{"compound": "MnSrF6", "space_group": "P312, #149", "system": "in the CaMnF6 lattice", "method": "WC", "net magnetization [μB per atom]": 0.4}
{"compound": "CrMnO2F2", "space_group": "Cmmm", "method": "r2SCAN+rVV10", "mean density of states in a window of roughly ±0.2 eV centred on EF [states/eV per atom]": 0.083, "spin polarisation in the vicinity of the Fermi level [%]": 100, "maximum site-projected spin moment [μB]": 3.480}
{"compound": "Bi2SiN2O2", "space_group": "P-3m1, #164", "method": "HSEsol", "computed smallest direct gap [eV]": 2.039, "orientationally averaged effective hole mass (harmonic average) [mₑ]": 1.113, "median energy of optical transitions [eV]": 5.640}
{"compound": "Ir3MnO8", "space_group": "R-3m, #166", "method": "GAM", "remark": "doubtful", "reflectance R at λ = 589 nm [%]": 15.57, "optical constant n at 589 nm": 1.925, "extinction coefficient at 589 nm": 0.751, "optical constant n at 193 nm": 1.951, "extinction coefficient at 193 nm": 1.784}
{"compound": "NiBaF6", "space_group": "R-3m, #166", "system": "+4.5% equibiaxial strain in (0001), other strain components zero", "method": "DFT-LDA", "orientationally averaged effective hole mass (harmonic average) [mₑ]": 5.518, "strain-induced change in total energy [meV/atom]": 23.39, "mean in-plane stress σ∥ (positive = tensile) [GPa]": 5.571}
{"compound": "Ti5IrGa2", "space_group": "I4/mmm", "method": "MACE-MPA-0 (machine-learned potential)", "formation enthalpy [eV atom⁻¹]": -0.5}
{"compound": "Pt2Sn3S10", "space_group": "P-3m1, #164", "method": "SevenNet-l3i5 (machine-learned potential)", "remark": "doubtful: it includes the strain energy of another functional's geometry", "formation enthalpy [eV atom⁻¹]": -0.4}
{"compound": "VWMoPd", "space_group": "I4mm", "method": "r2SCAN meta-GGA", "lattice constant a [Å]": 4.426, "cell parameter along the c axis [Å]": 24.42, "density ρ [g cm⁻³]": 12.14, "average nearest-neighbor distance [Å]": 2.659}
{"compound": "Au2Ni7", "space_group": "P-62m, #189", "method": "r2SCAN meta-GGA", "net magnetization [μB per atom]": 0.6}
{"compound": "ZnLiNaS2", "space_group": "I-4m2, #119", "method": "DFT (PBEsol)", "formation enthalpy [eV atom⁻¹]": -1.0}
{"compound": "Cu5Ta", "space_group": "P-62m, #189", "system": "uniaxially strained by +3% along [0001], zero transverse strain", "method": "DFT (PBEsol)", "mean density of states in a window of roughly ±0.2 eV centred on EF [states/eV per atom]": 0.399, "strain-induced change in total energy [meV/atom]": 9.131, "uniaxial stress (tension positive) [GPa]": 8.066}
{"compound": "Al3Fe2Ce", "space_group": "P6/mmm, #191", "method": "DFT (PBEsol)", "remark": "not the ground state", "C12 [GPa]": 71.21, "C13 [GPa]": 53.03, "C33 [GPa]": 167.1, "C44 [GPa]": 82.85, "Poisson's ratio (Hill)": 0.229, "longitudinal sound velocity vl (polycrystalline) [km/s]": 5.566}
{"compound": "Pd9Cr2Zr", "space_group": "P4/mmm, #123", "method": "PET-OMat-S (machine-learned potential)", "V/N [Å³/atom]": 15}
{"compound": "Ga2RhV5", "space_group": "P-4m2, #115", "method": "DFT-LDA", "V/N [Å³/atom]": 13}
{"compound": "MnZnO2F2", "space_group": "Cmmm, #65", "method": "rVV10", "longitudinal sound velocity vl (polycrystalline) [km/s]": 5.875, "polycrystalline transverse sound velocity [km/s]": 2.936, "Debye temperature from elastic constants [K]": 435.4}
{"compound": "ordered Sr0.2Ca0.8Ag", "space_group": "P4/mmm, #123", "method": "DFT (PBEsol)", "remark": "without LO-TO splitting", "top zone-centre optical mode [cm⁻¹]": 187}
{"compound": "AuNi3C", "space_group": "Pm-3m, #221", "system": "in the Ni3AuO lattice", "method": "DFT (PBEsol)", "net magnetization [μB per atom]": 0.1}
{"compound": "TaVSi3C5", "space_group": "P3m1", "method": "PET-OMat-S (machine-learned potential)", "bulk modulus B0 [GPa]": 196}
{"compound": "Pb2MgI6", "space_group": "C2/m, #12", "method": "rev-vdW-DF2", "formation enthalpy [eV atom⁻¹]": -1.1}
{"compound": "elpasolite GaKCs2F6", "method": "PET-OMat-S (machine-learned potential)", "bulk modulus B0 [GPa]": 32}
{"compound": "In5Ga2N7", "space_group": "R3m", "method": "MACE-MPA-0 (machine-learned potential)", "C44 [GPa]": 45.47, "Poisson's ratio (Hill)": 0.308, "empirically estimated Vickers hardness [GPa]": 7.990, "longitudinal sound velocity vl (polycrystalline) [km/s]": 5.436, "polycrystalline transverse sound velocity [km/s]": 2.861, "Debye temperature from elastic constants [K]": 387.1}
{"compound": "Sr2GeO2Te2", "space_group": "C2/m, #12", "method": "DFT (PBEsol)", "V/N [Å³/atom]": 23}
{"compound": "WMo2TaSe8", "space_group": "P3m1", "method": "r2SCAN+D3(BJ)", "mean density of states in a window of roughly ±0.4 eV centred on EF [states/eV per atom]": 0.200, "GH [GPa]": 34.11, "aggregate Young's modulus Y (VRH) [GPa]": 83.88, "C11 [GPa]": 183.7, "C12 [GPa]": 49.00, "C13 [GPa]": 10.48}
{"compound": "ordered Mg0.4Cd0.4Hg0.2Te", "space_group": "Cm, #8", "system": "+2% equibiaxial strain in (001)", "method": "r2SCAN meta-GGA", "longest Cd–neighbour distance in the first coordination sphere [Å]": 2.862, "out-of-plane strain normal to (001) [%]": -2.330}
{"compound": "BeRbSb", "space_group": "P63/mmc, #194", "method": "r2SCAN meta-GGA", "formation enthalpy [eV atom⁻¹]": -0.3}
{"compound": "AlHf3P", "space_group": "Cmcm, #63", "method": "PET-OMat-S (machine-learned potential)", "remark": "without LO-TO splitting", "top zone-centre optical mode [cm⁻¹]": 441}
{"compound": "HfTiSe3Te", "space_group": "Cm", "method": "HSE06 hybrid DFT", "remark": "doubtful: it includes the strain energy of another functional's geometry", "formation enthalpy [eV atom⁻¹]": -1.3}
{"compound": "GaCoFeRu", "space_group": "P-42m, #111", "method": "DFT-LDA", "remark": "doubtful: it includes the strain energy of another functional's geometry", "formation enthalpy [eV atom⁻¹]": -0.1}
{"compound": "GaYI2Cl2", "space_group": "P-1, #2", "system": "+1% equibiaxial strain in (001)", "method": "r2SCAN+rVV10", "lattice constant a [Å]": 7.891, "lattice constant b [Å]": 8.120, "cell parameter along the c axis [Å]": 8.352, "density ρ [g cm⁻³]": 3.785, "average nearest-neighbor distance [Å]": 2.816, "smallest first-neighbour distance of gallium [Å]": 2.932}
{"compound": "Ag12Bi3Sn", "space_group": "P4/mmm", "method": "r2SCAN meta-GGA", "density ρ [g cm⁻³]": 10.57, "average nearest-neighbor distance [Å]": 3.015, "average distance from the Bi site to its 12 nearest neighbors [Å]": 3.068}
{"compound": "MgLa3O", "space_group": "Pm-3m", "method": "DFT (PBEsol)", "bulk modulus B0 [GPa]": 61}
{"compound": "TaNb2Cr4Mo", "space_group": "Pmmm", "method": "r2SCAN meta-GGA", "Debye temperature from elastic constants [K]": 393.7}